1. monoclinic HfO<sub>2</sub> (P2<sub>1</sub>/c), Si<sub>Hf</sub>-V<sub>O</sub> pair, charge -2, on the O site with 3 Hf at 2.04 to 2.14 Å, atom: Hf with 6 O at 2.04 to 2.27 Å and 1 Si at 2.81 Å, 2.2 Å from the defect: HSE06 ΔSCF on r2SCAN geometries (remark: such values missed their lab check, which had only other elements; the frozen core may make Hf's shifts 10 to 20% too large) core-level Hf 4f binding-energy shift (relative to the perfect crystal) -1.47 eV